DFT results

At the DD-PBE0 level, chlorine substituting for oxygen in amorphous InGaZnO4 (O site, d(Ga–O) = 1.89, 1.89 Å and d(In–O) = 2.20 Å in the defect-free cell) (remark: a learned potential made the glass; not checked against measurements; one site in one model) shows a transition level ε(+/-) measured down from the CBM of -0.39 eV.